First-principles data

Compound & System & Functional & Remark & Site-to-site scatter of the normalized first moment of the O K-edge absorption spectrum (1σ, 32 sites) [eV] & Normalized first moment of the O K-edge XAS (528 to 548 eV, 1 eV broadening, aligned to the measured ZnO peak), averaged across the 4 sites with bonds to 2 In and 1 Ga [eV] & Mean O K-edge centroid energy for O bonded to 2 In, 1 Ga and 1 Zn (3 sites, 528–548 eV window, 1 eV broadening, calibrated against the experimental ZnO peak) [eV] & Normalized first moment of the O K-edge XAS (528 to 548 eV, 1 eV broadening, aligned to the measured ZnO peak), averaged across the 3 sites with bonds to 2 In and 2 Zn [eV] & Mean O K-edge centroid energy for O bonded to 1 In, 1 Ga and 1 Zn (8 sites, 528–548 eV window, 1 eV broadening, calibrated against the experimental ZnO peak) [eV] & Mean O K-edge centroid energy for O bonded to 1 In, 1 Ga and 2 Zn (3 sites, 528–548 eV window, 1 eV broadening, calibrated against the experimental ZnO peak) [eV] \\
\hline
low-density a-InGaZnO$_4$ model with ρ = 5.53 g·cm⁻³ & random O atom, without defects & r²SCAN with a full core hole & such values missed their lab check; a learned potential made the glass & 0.19 & 538.48 & 538.41 & 538.30 & 538.58 & 538.67 \\